First-principles data

According to DFT (r2SCAN), Hf3Ni7Si4 (C2/m) has a formation energy from the elements of -0.75 eV per atom. According to DFT (r2SCAN), PbSr2F6 (Immm) has a Sr–F nearest-neighbor distance of 2.51 Å and a Pb–F nearest-neighbor distance of 2.55 Å.